Zn(OH)2 (P212121)
functional: r2SCAN+rVV10
calculated band gap E$_g$: 3.34 eV

NdCuSb2 (P4/nmm)
functional: r2SCAN
remark: 4f levels left out
calculated band gap E$_g$: 0.00 eV

Na$_2$CO$_2$(C$_2$O$_4$) (C2/m)
functional: HSE06
calculated band gap E$_g$: 5.10 eV

LuAlO3 (Cmcm)
functional: HSE06
calculated band gap E$_g$: 5.05 eV